DFT results

ωB97M-V/SMD//B3LYP-D4 with 12 explicit outer waters gives the aqueous [WOF$_{2}$(OH)(H$_{2}$O)$_{2}$]/[WF$_{2}$(OH)$_{2}$(H$_{2}$O)$_{2}$] couple, [WOF$_{2}$(OH)(H$_{2}$O)$_{2}$] + H⁺ + e⁻ ⇌ [WF$_{2}$(OH)$_{2}$(H$_{2}$O)$_{2}$] (remark: the method's mean absolute error on like measurements is 0.19 V) a standard potential E° vs. SHE of -0.77 V.
PBE0-D3(BJ)/SMD//B3LYP-D4 with 12 explicit outer waters predicts that the aqueous half-reaction [Cu(H$_{2}$P$_{2}$O$_{7}$)(H$_{2}$O)$_{5}$] + e⁻ ⇌ [Cu(H$_{2}$P$_{2}$O$_{7}$)(H$_{2}$O)$_{2}$]⁻ + 3 H$_{2}$O (ligand, in any protonation state: pyrophosphate) (remark: the method's mean absolute error on like measurements is 0.19 V) has a standard potential E° vs. SHE of 0.27 V.
PBE0-D3(BJ)/SMD//B3LYP-D4 with 12 explicit outer waters predicts that the aqueous half-reaction [VO2F(OH)]⁻ + H2O + e⁻ ⇌ [VOF(OH)3]²⁻ (remark: the method's mean absolute error on like measurements is 0.19 V) has a standard potential E° vs. SHE of 0.04 V.
r2SCAN-D4/SMD//B3LYP-D4 with 12 explicit outer waters predicts that the aqueous half-reaction [Ni(HO2)(H2O)5]²⁺ + e⁻ ⇌ [Ni(HO2)(H2O)5]⁺ (ligand, in any protonation state: peroxide) (remark: the method's mean absolute error on like measurements is 0.30 V; a ligand is largely a radical, so the oxidation state is only formal) has a standard potential E° vs. SHE of 1.05 V.